Calculated properties

1. bixbyite In2O3 [Ia-3], Ti on In's site next to interstitial O, charge -1, C1 symmetry, local vibrational mode: the 2nd highest of 4, mostly of atoms other than the defect's O: PBEsol at r2SCAN's lattice (remark: its lab check passed, but had no case like this) mode frequency (harmonic) 686 cm-1
2. bare (110)-oriented surface of rutile-structured TiO2, Mo atom (in ClMoO2; bonded to 2 O and Cl, and to O of the surface) of reacted MoO2Cl2 (split into ClMoO2 (on O and Ti) and Cl (on Ti)), surface coverage 0.87 nm⁻²: r2SCAN on r2SCAN+rVV10 geometries (remark: other products may be lower; less sure, as electrons probably drifted into a level that the hole pulls down) Mo Bader charge (core-hole state, incl. hole charge) 2.27 e, change in adsorbate Bader electron population from the ground state to the core-hole state (overestimates electron transfer) 0.48
3. an extra Rh atom in amorphous Y2Si2O7, charge +1, mean over cells: PBEsol on r2SCAN geometries (remark: not checked against measurements; a learned potential made the glass) activation barrier for moving 10 Å from the ground-state site 2.83 eV
4. monoclinic hafnium oxide, defect pair of tungsten substituting for hafnium and an oxygen monovacancy, charge +2, spin 1, on the O site with 3 Hf at a mean 2.08 Å, about C1 symmetry, nucleus: Hf with 7 O at 2.04 to 2.23 Å, 3.37 Å from the atom with the most spin: r2SCAN on HSE06 geometries local spin population from Voronoi analysis 0.009 electrons
5. Au at the fcc Cu Σ17(410)[001] symmetric tilt grain boundary, one solute per 0.79 nm² of boundary area: DFT-PBEsol (remark: only its sign in r2SCAN was checked against measurements) Rice-Wang change in cleavage work per impurity atom (negative when embrittling), impurity left in place on cleavage 0.21 eV
6. hafnium [#194], iridium interstitial: DFT-r2SCAN local magnetic moment on Ir 0 μB, relaxation volume ΔV_rel 24.1 Å3, closest Ir-Hf contact 2.49 Å
7. amorphous Ga-Zn oxide (Ga:Zn = 1:5), O atom (bonded to 1 Ga and 2 Zn; to 1 Ga and 3 Zn without the defect; 2.87 Å from the defect) at an O vacancy (charge 0; the missing O was bonded to 1 Ga and 2 Zn; nearest metals Zn at 1.6 Å, Zn at 1.6 Å, Ga at 1.6 Å, Zn at 3.2 Å and Zn at 3.4 Å): LAK on r2SCAN geometries (remark: such values missed their lab check; a learned potential made the glass; the sign means little, as η is near 1) C_Q (e²qQ/h) of ¹⁷O 4.33 MHz
8. amorphous SiO2 with an amorphous Al2O3 overlayer, Al atom (bonded to 3 O at 1.78 to 1.86 Å and 1 Al at 2.67 Å; 1.6 Å from the defect's centre; 4.0 Å into the amorphous Al2O3 from the interface) at an O vacancy (charge -2; 5.2 Å into the amorphous Al2O3 from the interface) in a stack: HSE06 ΔSCF (remark: atoms' shifts narrowly missed their lab check; one small model of the interface; the frozen core made Al's shifts 12% off in test molecules) Al 2p core-level shift (CLS) referenced to the same atom in the defect-free cell -2.51 eV
9. Rh [Fm-3m], free-standing 2.96 nm thick (110) film, 22 atomic layers, 300 K, current along [1-10], by projection on atomic spheres: DFT-r2SCAN (remark: magnetic here, unlike the bulk, perhaps spuriously; functionals differ widely on its moments) ballistic conductance projected onto layer 7 from the top, normalized to the total 4.7 %, ballistic conductance projected onto layer 8 from the top, normalized to the total 4.4 %, ballistic conductance projected onto layer 9 from the top, normalized to the total 4.5 %, ballistic conductance projected onto layer 10 from the top, normalized to the total 4.7 %, ballistic conductance projected onto layer 11 from the top, normalized to the total 4.5 %
10. Si–Ge bond cleavage in Si(GeH3)2(OH)-GeH3 (SiGe cluster model) by HF2⁻ and NH4⁺ in aqueous solution, 3 more waters included explicitly, 1 mol dm⁻³ etchant with its components already associated, proceeds associatively: PBE0-D3(BJ)/SMD//B3LYP-D4 (remark: this method missed its lab check; ωB97M-V's barriers for Ge and SiGe are far above those from measured etch rates) activation free energy at 25 °C (largest rise from the reactants or any earlier minimum) 66.9 kJ/mol, log10 k (Eyring, per bond, k in s⁻¹, 25 °C, 1 M preassociated etchant) 1.1
11. 4H-silicon carbide [#186], defect pair of chlorine substituting for carbon and a fluorine interstitial, 4H polytype, charge +1, spin 1/2, on the hexagonal site of C, about C1 symmetry, nucleus: C with 4 Si at 1.84 to 1.91 Å, 1.84 Å from the atom with the most spin: DFT-HSE06 isotropic HFCC for ¹³C 25.3 MHz, ¹³C anisotropic hyperfine parameter b (A∥ = a + 2b) 1.24 MHz, local spin population from Voronoi analysis 0.025 electrons, s-orbital spin population in the atom's PAW sphere 0.003 electrons
12. gaseous RhClBr2, name: dibromochlororhodium: G0W0@ωB97X-D3(BJ)//ωB97X-D3(BJ) (remark: not checked against measurements; a ground state's spin is unsure) vertical ionization energy from occupied level 1 (counted from the HOMO, degenerate levels as one) 9.8 eV, vertical ionization energy from occupied level 2 (counted from the HOMO, degenerate levels as one) 10.1 eV, vertical ionization energy from occupied level 3 (counted from the HOMO, degenerate levels as one) 10.7 eV, vertical ionization energy from occupied level 4 (counted from the HOMO, degenerate levels as one) 11.4 eV, vertical ionization energy from occupied level 5 (counted from the HOMO, degenerate levels as one) 11.5 eV, vertical ionization energy from occupied level 6 (counted from the HOMO, degenerate levels as one) 12.7 eV
13. Al4Sb3As [#215], nickel substituting for aluminum, ordered alloy: r2SCAN+rVV10 with HSE06 band edges (remark: such peaks were too low in GaN; this method missed its lab check on levels) peak emission energy Eem for electron capture at charge 0 (if radiative) 0.96 eV
14. a-InGaZnO (In:Ga:Zn = 2:1:3), H atom (of a hydroxyl; nearest O at 0.996 and 1.66 Å; its O has Zn at 1.94 Å (which has 4 O), Zn at 2.08 Å (4 O), Zn at 2.26 Å (5 O)) at interstitial H (charge -1; as a hydroxyl; nearest metals Zn at 2.3 Å, Zn at 2.3 Å, Zn at 2.5 Å, Zn at 2.6 Å and Zn at 2.8 Å): LAK on r2SCAN geometries (remark: such values missed their lab check, which had only other elements; a learned potential made the glass; metals trap two of the electrons, and in HSE06 such forms are almost never as stable as charge +1; includes a lasting rearrangement of the glass) C_Q(²H) 0.202 MHz, asymmetry parameter of the nuclear quadrupole interaction 0.10
15. GaSb (F-43m) with Sc on 3.12% of the Ga sites (5.5×10²⁰ cm⁻³), periodic array of neutral dopants, at the undoped r2SCAN+rVV10 lattice, no spin-orbit coupling: TASK on r2SCAN geometries (remark: the same calculation in HSE06 missed its lab check) calculated ΔEg on doping (host-like band edges) 0.140 eV
16. pristine (0001) facet of β-phase Si3N4, surface N atom (bonded to H and 2 Si; 0.4 Å below the adsorbate-free surface's top heavy atom; one of 3 alike) beside reacted SiMe4 (split into C4H9Si (on Si) and 3 × H (on N)), surface coverage 0.67 nm⁻²: HSE06 ΔSCF on r2SCAN+rVV10 geometries (remark: its lab check passed, but had no case like this; the surface is metastable, as it has a lower form; other products may be lower) N 1s core ionization energy (relative to the vacuum level of the surface with no adsorbate, calibrated using one experimental peak) 403.19 eV, N 1s relative binding energy (substrate line set to zero) 0.53 eV